First-principles data

BaGeAs2(110) slab (I-42d, tetragonal), 10.5 Å film | GGA-PBEsol | E_surf: 0.46 J/m^2
VCr5(100) slab (Cmmm, orthorhombic), 12.0 Å film | MACE-MPA-0 (machine-learned potential) | E_surf: 3.02 J/m^2
In3GaNAs3(010) slab (Cm, monoclinic), 4.0 Å film | HSE12s (remark: doubtful: it includes the strain energy of another functional's geometry) | E_surf: 0.35 J/m^2
PtAs(10-10) slab (P63/mmc, hexagonal), 6.7 Å film | r²SCAN | E_surf: 0.61 J/m^2
Rh3PtAl4 (P4/mmm), (110) surface, 8.3 Å film | r²SCAN | E_surf: 1.84 J/m^2
La4Zn2O(001) slab (I4/mmm, tetragonal), 7.3 Å film | LDA (remark: doubtful: it includes the strain energy of another functional's geometry) | E_surf: 0.74 J/m^2
LiTl2TiCl6 (P-3m1), (10-10) surface, 5.9 Å film | MS-PBEl (remark: doubtful: it includes the strain energy of another functional's geometry) | E_surf: 0.03 J/m^2
MgSn5Te6(010) slab (C2/m, monoclinic), 19.8 Å film | HISS (remark: doubtful: it includes the strain energy of another functional's geometry) | E_surf: 0.29 J/m^2